DFT results

Compound, Case, Method, Remark, Result
corundum (alumina), "Zr–Ge defect pair (Zr_Al–Ge_Al), ground-state configuration in each charge state", HSE06, not checked against measurements, "relaxation volume (charge state -1, electron reservoir at the VBM) 23.8 Å³; V_rel (q = -1, EF = CBM) 15.6 Å³"
4H-silicon carbide, "Mg–Cl defect pair (Mg_Si–Cl_C), ground-state configuration in each charge state", HSE06, not checked against measurements, "relaxation volume (charge state -1, electron reservoir at the VBM) 17.8 Å³; V_rel (q = -1, EF = CBM) 17.5 Å³; strain derivative of the defect formation energy, dE_f/dε, for biaxial tension in the (001) plane, q = -1, EF at the VBM -443 meV/%; rate of change of the formation energy with uniaxial-stress tensile strain along [100], q = -1, Fermi energy at the valence band edge, lowest value over orientations -232 meV/%; strain coefficient of the formation energy (tension positive) for uniaxial loading along [100] with free lateral relaxation, most positive over orientations, charge -1, Fermi level at EV -134 meV/%"